Simulation summary

* B2 AlRu (Pm-3m), Bi replacing Al, 1 in 16: r²SCAN+SOC substitutional energy 3.16 eV
* SrSc2O4 (Cmcm), Lu substituting for Sc, 1 in 12: r²SCAN+rVV10 substitutional energy 0.17 eV
* W3Si5C8 (Pm), P replacing C (site 7 of 8), 1 in 16: r2SCAN meta-GGA substitutional energy 0.06 eV
* In2Te3 (P1), Al replacing In (4-fold site), 1 in 14: rVV10 substitutional energy -0.29 eV
* AgCr2S4 (I41/amd), Zn replacing Ag, 1 in 4: DFT (PBEsol) substitutional energy -1.37 eV
* Ge2Sb2SeTe4 (Cm), Sn replacing Sb (next to 2 Se and 4 Te), 1 in 8: DFT (PBEsol) (remark: doubtful) substitutional energy -0.25 eV
* ZrSiO4 (I41/amd), C replacing Si, 1 in 6: r2SCAN meta-GGA substitutional energy 6.28 eV
* PdTiSi (Pnma), Ag replacing Pd, 1 in 8: r2SCAN meta-GGA substitutional energy 1.88 eV
* K2SO3 (P-3m1), Cl replacing O, 1 in 18: DFT-LDA (remark: doubtful: it includes the strain energy of another functional's geometry) substitutional energy 2.17 eV
* Sb2AsS2 (C2/m), Ag replacing Sb (3-fold site), 1 in 12: r²SCAN+D3(BJ) substitutional energy 1.68 eV
* hexagonal ZrO, Li replacing Zr (3-fold site), 1 in 18: r²SCAN+rVV10 substitutional energy 2.74 eV
* Mo3NbS3Se5 (Cm), Br replacing Se (site 3 of 5), 1 in 10: DFT-LDA (remark: doubtful: it includes the strain energy of another functional's geometry) substitutional energy 0.22 eV
* hexagonal GaTe (P63/mmc), Cl substituting for Ga, 1 in 16: SG4 (remark: doubtful: it includes the strain energy of another functional's geometry) substitutional energy 0.86 eV
* Ge7C (Pmm2), Al replacing Ge (site 1 of 5), 1 in 56: r²SCAN+rVV10 (remark: doubtful: it includes the strain energy of another functional's geometry) substitutional energy 0.20 eV
* Ga6ZnMg (P4/mmm), Si replacing Ga (next to 8 Ga, 2 Mg and 2 Zn), 1 in 24: DFT (PBEsol) substitutional energy 0.53 eV
* C3N (Cmmm), Si replacing C (site 2 of 2), 1 in 24: rVV10 substitutional energy 3.97 eV
* AlB2-type HfB2 (P6/mmm), Br replacing B, 1 in 16: DFT-LDA (remark: doubtful: it includes the strain energy of another functional's geometry) substitutional energy 9.69 eV
* Al4NiCo2Ru (P4/mmm), Mn replacing Ru, 1 in 4: DFT (PBEsol) substitutional energy 0.92 eV
* L12 Mn3Ge, Co replacing Mn, 1 in 24: r2SCAN meta-GGA substitutional energy -0.39 eV
* CuZnF5 (C2/c), Cl substituting for F (site 1 of 3), 1 in 20: HSE06 hybrid DFT (remark: not the ground state) substitutional energy 2.15 eV
* Mg2ScNbO6 (R3), Cl substituting for O (site 1 of 2), 1 in 24: DFT (PBEsol) substitutional energy 4.38 eV
* Cd2Mg2CsAs3 (Pmmm), Zn replacing Cd, 1 in 8: PET-OMat-S (machine-learned potential) substitutional energy -0.12 eV
* Ir2Y5 (P-1), Cu replacing Ir, 1 in 8: MACE-MPA-0 (machine-learned potential) substitutional energy 1.86 eV
* Sc2MnNi2 (C2/m), Pt substituting for Ni, 1 in 12: PET-OMat-S (machine-learned potential) substitutional energy -1.25 eV